[HSE06] 4H-SiC (P63mc), substitutional fluorine impurity at the carbon site (F_C), 4H structure, F displaced from the hexagonal carbon site on relaxation, defect charge +1 (remark: from a small supercell, whose images affect the defect strongly): minimum principal value of the onsite force-constant tensor Φii of the fluorine atom = 2.2 eV/Å², on-site force constant of F along the intermediate principal axis = 8.4 eV/Å², maximum principal value of the onsite force-constant tensor Φii of the fluorine atom = 11.3 eV/Å²
[PBEsol] c-BN, substitutional fluorine impurity at the nitrogen site (F_N), electrically neutral (remark: from a small supercell, whose images affect the defect strongly; rough, as a distortion around the defect is nearly unstable): minimum principal value of the onsite force-constant tensor Φii of the fluorine atom = 3.4 eV/Å², on-site force constant of F along the intermediate principal axis = 4.0 eV/Å², maximum principal value of the onsite force-constant tensor Φii of the fluorine atom = 4.0 eV/Å²
[r2SCAN] zinc-blende GaP (F-43m), F on P's site, neutral, F relaxed off the site, like an interstitial beside a vacancy: minimum principal value of the onsite force-constant tensor Φii of the fluorine atom = 1.5 eV/Å², on-site force constant of F along the intermediate principal axis = 2.9 eV/Å², maximum principal value of the onsite force-constant tensor Φii of the fluorine atom = 8.1 eV/Å²
[r2SCAN] α-Al2O3, fluorine interstitial (F_i), q = -1: minimum principal value of the onsite force-constant tensor Φii of the fluorine atom = 14.8 eV/Å², on-site force constant of F along the intermediate principal axis = 14.8 eV/Å², maximum principal value of the onsite force-constant tensor Φii of the fluorine atom = 29.4 eV/Å²